DFT results

We ran transition-state theory on optB88-vdW//r²SCAN+rVV10 on the reaction Si(OH)(OtBu)3 → C12H27O4Si* + H* (by O-H scission, opening one of the surface's Si-O bonds; Si(OH)(OtBu)3 = tris(tert-butoxy)(hydroxy)silane) on a-SiO2 with a surface OH coverage of 4.1 per nm² (in-plane cell area 1.45 nm², pressure of the gas 10 Pa) (remark: r2SCAN+rVV10 missed its lab check on sticking probabilities; one patch of a glass that a learned potential made; the product can fall back, so it assumes a further step that takes 1 s; the slab has a lower form) and found that its lg(r_net / s⁻¹) per site, competing pathways excluded, T = 150 °C is -2.2, its lg(r_net / s⁻¹) per site, competing pathways excluded, T = 250 °C is -1.2, its lg(r_net / s⁻¹) per site, competing pathways excluded, T = 350 °C is -2.4 and its lg(r_net / s⁻¹) per site, competing pathways excluded, T = 450 °C is -4.3.